NaLiCu2TiSe4 [No. 111] was studied in DFT (LDA) (remark: doubtful: it includes the strain energy of another functional's geometry), where its energy of mixing from NaCu3TiSe4 and NaLi3TiSe4 in the P-43m structure equals -15.33 meV/atom.